{"compound": "nickel digermanide", "space_group": "Pnnm, orthorhombic", "method": "MS-PBEl", "volume [Å³ per atom]": 15.1}
{"compound": "Ni2MoWGe4Si4", "space_group": "C222, orthorhombic", "system": "at the lattice parameters of Ti2MoWGe4Si4", "method": "LAK", "density of states within about 0.4 eV of the Fermi level [states/eV per atom]": 0.617}
{"compound": "BaSr2CaSe4", "space_group": "P2/m, monoclinic", "system": "-2% [100] uniaxial strain", "method": "mBEEF", "theoretical smallest direct gap [eV]": 2.828}
{"compound": "PbSn4S5", "space_group": "R-3m, rhombohedral", "method": "DFT-r2SCAN", "volume [Å³ per atom]": 24.9}
{"compound": "PbAg2S2", "space_group": "P-3m1, trigonal", "method": "WC", "theoretical smallest direct gap [eV]": 0.351}
{"compound": "SrCa2Tl2As4", "space_group": "C2/m, monoclinic", "system": "at the lattice parameters of SrCa2In2As4", "method": "DFT-r2SCAN", "remark": "without LO-TO splitting", "top optical phonon [cm⁻¹]": 210}
{"compound": "Mo4Cu", "space_group": "P-1, triclinic", "method": "HISS", "volume [Å³ per atom]": 14.8}
{"compound": "Sn4Ge7Si", "space_group": "P3m1, trigonal", "method": "BLYP", "density of states within about 0.4 eV of the Fermi level [states/eV per atom]": 0.181}